DFT results

r2SCAN+rVV10 predicts that wurtzite AlN doped with 45.8% Sc on the cation sites (zero stress, single Al₂₆Sc₂₂N₄₈ SQS, monodomain state) has an elastic constant C11 of 293 GPa, an elastic constant C12 of 158 GPa, an elastic constant C13 of 140 GPa, an elastic constant C33 of 140 GPa and an elastic constant C44 of 108 GPa. LDA predicts that wurtzite Al0.75Sc0.25N with Ca on 2.08% of the cation sites and Zr on 2.08% of the cation sites (stress-free, one quasi-random Al34Sc12ZrCaN48 cell, single domain) (remark: not checked against measurements) has an elastic constant C11 of 312 GPa, an elastic constant C12 of 153 GPa, an elastic constant C13 of 136 GPa, an elastic constant C33 of 223 GPa and an elastic constant C44 of 98 GPa. PBEsol predicts that wurtzite Al0.67Sc0.33N with As on 4.17% of the anion sites (stress-free, one quasi-random Al32Sc16N46As2 cell, single domain) (remark: not checked against measurements) has an elastic constant C11 of 281 GPa, an elastic constant C12 of 142 GPa, an elastic constant C13 of 116 GPa, an elastic constant C33 of 219 GPa and an elastic constant C44 of 85 GPa. LDA predicts that wurtzite-type AlN with zinc substituted on 8.33% and titanium on 8.33% of the cation sites ((0001) film, εxx = εyy = +1%, single SQS cell (Al₄₀Zn₄Ti₄N₄₈), single ferroelectric domain) (remark: not checked against measurements) has an elastic constant C11 of 350 GPa, an elastic constant C12 of 137 GPa, an elastic constant C13 of 121 GPa, an elastic constant C33 of 288 GPa and an elastic constant C44 of 108 GPa. PBEsol predicts that polar orthorhombic Hf₀.₅Zr₀.₅O₂ doped with 6.25% Sc (cation-site basis) with both compensating (1.56%) and uncompensated (3.12%) vacancies on the O sites (σ = 0, Hf₁₅Zr₁₅Sc₂O₆₁ SQS (one configuration), monodomain, direction 1 = longest axis, direction 3 = +P defined from the fluorite structure) (remark: not checked against measurements) has an elastic constant C11 of 352 GPa, an elastic constant C22 of 360 GPa, an elastic constant C33 of 351 GPa, an elastic constant C23 of 123 GPa, an elastic constant C13 of 114 GPa and an elastic constant C12 of 144 GPa. r2SCAN+rVV10 predicts that Ti-substituted Pca2₁ Hf₀.₅Zr₀.₅O₂, 6.25% of cation sites (ε_biax = -2%, (111) film, one Hf₁₅Zr₁₅Ti₂O₆₄ SQS, monodomain, axes: 1 long, 3 along P (P = 0 in fluorite)) (remark: not checked against measurements) has an elastic constant C11 of 432 GPa, an elastic constant C22 of 413 GPa, an elastic constant C33 of 387 GPa, an elastic constant C23 of 135 GPa, an elastic constant C13 of 130 GPa and an elastic constant C12 of 177 GPa. HSE06 predicts that Y–Ti co-doped polar o-phase HfO₂ (Pca2_1) with Y on 12.5% and Ti on 6.25% of cation sites, compensated by vacancies on 3.12% of O sites (σ = 0, Hf₂₆Y₄Ti₂O₆₂ SQS (one configuration), monodomain, direction 1 = longest axis, direction 3 = +P defined from the fluorite structure) (remark: not checked against measurements; the polar phase is strongly distorted) has an elastic constant C11 of 356 GPa, an elastic constant C22 of 400 GPa, an elastic constant C33 of 405 GPa, an elastic constant C23 of 129 GPa, an elastic constant C13 of 105 GPa and an elastic constant C12 of 137 GPa. r2SCAN gives wurtzite AlN with Zn on 16.7% of the cation sites and Si on 16.7% of the cation sites ((0001) film at -1% biaxial strain, one quasi-random Al32Zn8Si8N48 cell, single domain) (remark: not checked against measurements) an elastic constant C11 of 403 GPa, an elastic constant C12 of 149 GPa, an elastic constant C13 of 107 GPa, an elastic constant C33 of 412 GPa and an elastic constant C44 of 108 GPa. r2SCAN gives AlN (wurtzite), Hf content 6.25% of cation sites, compensating cation vacancies 2.08% of cation sites ((0001) film, εxx = εyy = +2%, single SQS cell (Al₄₄Hf₃N₄₈), single ferroelectric domain) (remark: not checked against measurements) an elastic constant C11 of 337 GPa, an elastic constant C12 of 111 GPa, an elastic constant C13 of 105 GPa, an elastic constant C33 of 269 GPa and an elastic constant C44 of 120 GPa. PBEsol predicts that Ga₀.₇₅Sc₀.₂₅N (wurtzite), O content 12.5% of anion sites, compensating cation vacancies 4.17% of cation sites (zero stress, single Ga₃₄Sc₁₂N₄₂O₆ SQS, monodomain state) (remark: not checked against measurements) has an elastic constant C11 of 258 GPa, an elastic constant C12 of 126 GPa, an elastic constant C13 of 101 GPa, an elastic constant C33 of 228 GPa and an elastic constant C44 of 71 GPa. r2SCAN+rVV10 predicts that wurtzite GaN doped with 33.3% Y on the cation sites ((0001) film, εxx = εyy = +2%, single SQS cell (Ga₃₂Y₁₆N₄₈), single ferroelectric domain) (remark: not checked against measurements) has an elastic constant C11 of 222 GPa, an elastic constant C12 of 117 GPa, an elastic constant C13 of 108 GPa, an elastic constant C33 of 203 GPa and an elastic constant C44 of 73 GPa. r2SCAN+rVV10 gives wurtzite Al₀.₈₃Sc₀.₁₇N doped with 12.5% Gd on the cation sites (zero stress, single Al₃₄Sc₈Gd₆N₄₈ SQS, monodomain state) (remark: not checked against measurements) an elastic constant C11 of 284 GPa, an elastic constant C12 of 145 GPa, an elastic constant C13 of 124 GPa, an elastic constant C33 of 236 GPa and an elastic constant C44 of 91 GPa. r2SCAN+rVV10 gives polar orthorhombic (Pca21) ZrO₂ with Nd on 12.5% of the cation sites and compensating vacancies on 3.12% of the O sites (σ = 0, Zr₂₈Nd₄O₆₂ SQS (one configuration), monodomain, direction 1 = longest axis, direction 3 = +P defined from the fluorite structure) (remark: not checked against measurements; the polar phase is strongly distorted) an elastic constant C11 of 314 GPa, an elastic constant C22 of 392 GPa, an elastic constant C33 of 375 GPa, an elastic constant C23 of 138 GPa, an elastic constant C13 of 99 GPa and an elastic constant C12 of 125 GPa. r2SCAN+rVV10 gives wurtzite-type GaN with zinc substituted on 33.3% and tantalum on 16.7% of the cation sites (zero stress, single Ga₂₄Zn₁₆Ta₈N₄₈ SQS, monodomain state) (remark: not checked against measurements) an elastic constant C11 of 281 GPa, an elastic constant C12 of 131 GPa, an elastic constant C13 of 106 GPa, an elastic constant C33 of 253 GPa and an elastic constant C44 of 69 GPa. r2SCAN predicts that wurtzite AlN doped with 12.5% Sc on the cation sites (zero stress, single Al₄₂Sc₆N₄₈ SQS, monodomain state) has an elastic constant C11 of 364 GPa, an elastic constant C12 of 142 GPa, an elastic constant C13 of 119 GPa, an elastic constant C33 of 309 GPa and an elastic constant C44 of 113 GPa. r2SCAN+rVV10 predicts that polar orthorhombic (Pca21) Hf0.5Zr0.5O2 with Y on 3.12% of the cation sites, Sc on 3.12% of the cation sites and compensating vacancies on 1.56% of the O sites (stress-free, one quasi-random Hf15Zr15YScO63 cell, single domain, axis 1 the long one and 3 along the polarization as counted from fluorite) (remark: not checked against measurements) has an elastic constant C11 of 378 GPa, an elastic constant C22 of 390 GPa, an elastic constant C33 of 387 GPa, an elastic constant C23 of 130 GPa, an elastic constant C13 of 117 GPa and an elastic constant C12 of 151 GPa.